{"formula": "perovskite BaZrO₃ with 1 Y substituting for Zr and 1 H interstitial per 8 formula units", "case": "lowest arrangement found, stress-free, space group P1, pseudocubic axes a ≤ b ≤ c", "xc": "PBEsol on r2SCAN+rVV10 geometries", "remark": "not checked against measurements", "avg. Y Born effective charge (BEC, aa component) [e]": 4.45, "⟨Z*bb⟩ of Y [e]": 3.92, "mean Y Born charge Z* parallel to the c axis [e]": 4.67, "avg. O Born effective charge (BEC, aa component) [e]": -2.86, "⟨Z*bb⟩ of O [e]": -2.80, "mean O Born charge Z* parallel to the c axis [e]": -2.88}
{"formula": "α-cristobalite SiO₂(101) with a single-silanol density of 4.9 nm⁻²", "case": "band of the bend of OH bonded to Si (the higher in wavenumber of 2 such; one mode per cell) at the reacting site after the step B-O-H* + HfCl4 → B-O-HfCl3* + HCl (earlier: BCl3 binds at O-H and loses Cl as HCl, then H2O replaces the grafted group's Cl with OH, releasing HCl (twice)), 1.6 nm² cell", "xc": "r2SCAN+rVV10", "remark": "not checked against measurements; the product may have lower forms", "infrared band strength per cell for out-of-plane polarisation [km/mol]": 9.6}
{"formula": "oxidation of the Ge-Si bond of GeH₃-SiH₃, a molecular model of SiGe, by CH₃C(O)OOH with HF in aqueous solution", "case": "3 further explicit waters, etchant at 1 mol/L, its parts already together, one-step oxidation", "xc": "PBE0-D3(BJ)/SMD//B3LYP-D4", "remark": "this method missed its lab check", "ΔG(separated reactants → reactant complex) at 25 °C [kJ mol⁻¹]": 25.7, "Gibbs energy of the transition state relative to the separated reactants (Ge-O forms, Si-O forms, Ge-Si breaks, O-O breaks and H transfer, 25 °C) [kJ mol⁻¹]": 104.1, "Gibbs energy ΔG of the post-reactive complex relative to the reactants at infinite separation (25 °C) [kJ mol⁻¹]": -396.5}
{"formula": "near-interface Si vacancy, HfO₂/SiO₂ on (110) Si", "case": "0.6 Å into the Si from interface 4, the lower (110) face of Si against SiO2, at a site bonded to 1 O + 3 Si", "xc": "HISS", "remark": "one site in one model; a metastable level in HSE06; includes a wider rearrangement of the stack; not converged with the cell's size; the same calculation in HSE06 missed its lab check", "Fermi energy relative to the Si VBM at which charge states +2 and +1 are equally stable [eV]": 0.41}
{"formula": "added Au atom in a-HfO₂", "case": "charge +2, Fermi level at mid-gap, mean over cells' lowest sites", "xc": "HSE06 on r2SCAN geometries", "remark": "not checked against measurements; a learned potential made the glass; the glass settled further in some cells; this method may prefer other sites", "incorporation energy relative to an isolated Au atom [eV]": 0.83}
{"formula": "a-Hf₂Si₂O₅N₂", "case": "reaction Si-O + NH3 → Si-NH2 + H-O of one molecule with one Si-O bond, at one 1.61 Å bond picked for a low product, with the attacked Si bonded to 3 O and 1 N, and the leaving O to 1 Si and 1 Hf at an angle of 97° to the bond", "xc": "transition-state theory on r2SCAN+rVV10", "remark": "not checked against measurements; a learned potential made the glass; other bonds change too; the search is unsure in glasses with a metal; the highest of 2 saddles; includes the molecule's move from another atom, where it may react more easily; no tunnelling or back reaction", "log10 of the reaction rate constant k in s⁻¹ at 400 °C, starting from the molecular precursor state beside the bond": 4.2, "log10 of the reaction rate constant k in s⁻¹ at 900 °C, starting from the molecular precursor state beside the bond": 8.3}
{"formula": "alpha-Al2O3", "sg": "R-3c", "case": "Y on Al's site next to a vacancy of O, charge -1, spin 1/2, about C1 symmetry, nucleus: Al with 5 O at 1.88 to 2.07 Å, 2.87 Å from the atom with the most spin", "xc": "HSE", "remark": "the isotropic part lacks core polarization", "smallest-magnitude principal value of the ²⁷Al hyperfine tensor [MHz]": 402, "principal ²⁷Al hyperfine coupling of second-largest magnitude [MHz]": 405, "²⁷Al principal hyperfine constant Aii (largest in magnitude) [MHz]": 448}
{"formula": "hexagonal GaN", "case": "As atom occupying a N lattice site next to a P atom occupying a N lattice site (As_N–P_N), charge +1, spin 1/2, about C1 symmetry, nucleus: Ga with 2 N at 1.87 Å, 1 P at 2.23 Å and 1 As at 2.30 Å, 2.3 Å from the atom with the most spin", "xc": "HSE", "local spin population from Voronoi analysis [electrons]": 0.057, "PAW-sphere s spin population of the atom [electrons]": -0.002, "site-projected net spin of p character (PAW sphere) [electrons]": 0.038, "d-projected spin magnetization within the atom's PAW sphere [electrons]": 0.014}
{"formula": "tetragonal SrTiO₃", "case": "Ir atom occupying a Ti lattice site (Ir_Ti), charge +1, spin 1, about C1 symmetry, nucleus: Ti with 6 O at 1.86 to 2.11 Å, 3.99 Å from the atom with the most spin, mean of 2 alike", "xc": "HSE", "remark": "hardly checked against measurements for such a metal; some of the distortion may be the host's own", "A_iso(⁴⁷Ti) [MHz]": 0.57, "axial component of the ⁴⁷Ti hyperfine tensor, (A∥ − a_iso)/2 [MHz]": -0.03}
{"formula": "an O vacancy with added Cl near the interface of amorphous Al2O3 on amorphous SiO2", "case": "0.6 Å into the amorphous Al2O3 from interface 1", "xc": "HSE", "remark": "one site in one model; its depth differs with its charge", "net magnetic moment (spin only) in charge state 0 [Bohr magnetons]": 1, "distance from the Cl atom to its nearest bonded neighbor, Si, in the 0 charge state [Å]": 2.312, "q_IAO(Cl), charge state 0 [e]": -0.26, "Hirshfeld spin population of the most spin-polarized atom, Si, charge state 0 [Bohr magnetons]": 0.30}
{"formula": "hexagonal La₂O₃", "case": "O vacancy defect next to H at an interstitial site (v_O–Hᵢ), charge +1, at a 6-fold site of O, D3d symmetry, local vibrational mode: the highest of 2", "xc": "r²SCAN", "remark": "the H fills the vacancy", "proportion of the vibrational mode's kinetic energy localised on the hydrogen of the defect": 0.95, "angle between the c axis and the displacement of the defect H atom [°]": 1}
{"formula": "monoclinic HfO₂", "sg": "No. 14", "case": "Ca atom occupying a Hf lattice site next to a S atom occupying an O lattice site (Ca_Hf–S_O), charge +4, at a 3-fold site of O, C1 symmetry, atom: the defect's S, with 3 O, 3 Hf and 1 Ca as neighbours", "xc": "r²SCAN", "remark": "the structure may be metastable in r2SCAN", "highest single-atom vibrational wavenumber with all other atoms frozen [cm-1]": 647, "Einstein wavenumber along the intermediate principal axis (all other atoms fixed) [cm-1]": 580, "Einstein wavenumber along the softest principal axis (all other atoms fixed) [cm-1]": 545}